DFT results

* Fe2Co2Al (R-3m), (0001) surface, 12.4 Å film: r²SCAN (remark: doubtful: it includes the strain energy of another functional's geometry) specific surface energy 2.70 J m⁻²
* Ti₃Ru₂ (P4/mmm), (110) surface plane, 8.6 Å thick layer: vdW-DF2 (remark: doubtful: it includes the strain energy of another functional's geometry) specific surface energy 1.91 J m⁻²
* K2Ag2GeSe4 (Fddd), (010) surface, 10.2 Å film: GGA-PBEsol specific surface energy 0.25 J m⁻²
* Sc₃Sb₂S (P3̄m1), (112̄0) surface plane, 7.8 Å thick layer: GGA-PBEsol specific surface energy 1.05 J m⁻²
* Sr2PtSn6 (P-3m1), (0001) surface, 12.0 Å film: GGA-PBEsol (remark: doubtful: the cells may differ in a second way, such as a distortion that only some of them made, so their differences needn't come from the stated change) specific surface energy 0.74 J m⁻²
* AgCuIn₂S₄ (I4̄2m), (100) surface plane, 14.1 Å thick layer: PET-OMat-S (machine-learned potential) specific surface energy 0.81 J m⁻²
* HfMoSi (P6̄2m), (101̄0) surface plane, 18.2 Å thick layer: HSE (remark: doubtful: it includes the strain energy of another functional's geometry) specific surface energy 2.50 J m⁻²
* Zr₅C₂N₃ (I4/mmm), (110) surface plane, 6.9 Å thick layer: DFT-LDA (remark: doubtful: it includes the strain energy of another functional's geometry) specific surface energy 1.88 J m⁻²
* Mg₃RhCu₂ (P4/mmm), (110) surface plane, 8.9 Å thick layer: rev-vdW-DF2 (remark: doubtful: it includes the strain energy of another functional's geometry) specific surface energy 1.30 J m⁻²
* KTlCl₂ (Fm3̄m), (110) surface plane, 8.0 Å thick layer: DFT-LDA (remark: doubtful: it includes the strain energy of another functional's geometry) specific surface energy 0.26 J m⁻²
* MgLaNi₂As₂ (P3̄m1), (101̄0) surface plane, 10.7 Å thick layer: r2SCAN+rVV10 specific surface energy 1.64 J m⁻²
* L12 PtCu₃, (311) surface plane, 6.6 Å thick layer: r²SCAN specific surface energy 1.92 J m⁻²
* Cu₃Al (P6₃/mmc), (0001) surface plane, 8.4 Å thick layer: WC (remark: doubtful: it includes the strain energy of another functional's geometry) specific surface energy 1.53 J m⁻²
* TiNb₅Mo₆ (Immm), (001) surface plane, 13.5 Å thick layer: HISS (remark: doubtful: it includes the strain energy of another functional's geometry) specific surface energy 2.95 J m⁻²
* Ca₂MoO₅ (C2), (100) surface plane, 12.9 Å thick layer: GGA-PBEsol specific surface energy 0.99 J m⁻²
* SnZnGe2O6 (C2/c), (010) surface, 10.2 Å film: rev-vdW-DF2 (remark: doubtful: it includes the strain energy of another functional's geometry) specific surface energy 0.53 J m⁻²
* CrMo3C2N2 (P3m1), (11-20) surface, 5.6 Å film: SevenNet-l3i5 (machine-learned potential) specific surface energy 2.45 J m⁻²
* HfAgGe2 (P4/nmm), (101) surface, 10.7 Å film: SevenNet-l3i5 (machine-learned potential) specific surface energy 1.22 J m⁻²
* Ba3SnCl2 (Immm), (100) surface, 9.5 Å film: MS-B86bl (remark: doubtful: it includes the strain energy of another functional's geometry) specific surface energy 0.42 J m⁻²
* Ca₄Mg (I4/m), (110) surface plane, 20.3 Å thick layer: HSE (remark: doubtful: it includes the strain energy of another functional's geometry) specific surface energy 0.50 J m⁻²
* K₃LaBr₆ (R3̄), (112̄0) surface plane, 4.1 Å thick layer: rev-vdW-DF2 (remark: doubtful: it includes the strain energy of another functional's geometry) specific surface energy 0.29 J m⁻²
* TiRh₅ (Cmmm), (100) surface plane, 5.7 Å thick layer: r2SCAN+D3(BJ) specific surface energy 3.19 J m⁻²
* Zr₂PtSi₂ (P4/mbm), (100) surface plane, 6.3 Å thick layer: DFT-LDA (remark: doubtful: it includes the strain energy of another functional's geometry) specific surface energy 2.23 J m⁻²
* Sc5Co4Ga (P4/mmm), (110) surface, 8.8 Å film: r²SCAN (remark: doubtful: it includes the strain energy of another functional's geometry) specific surface energy 1.79 J m⁻²